First-principles data

formula, space group, functional, remark, net magnetization [μ_B/atom]
Ag32Sn7ReSe32, Cm, r²SCAN+rVV10, the magnetic order is undecided, 0.02
Ba3In(BO3)3, R-3, DFT (r2SCAN), -, 0.00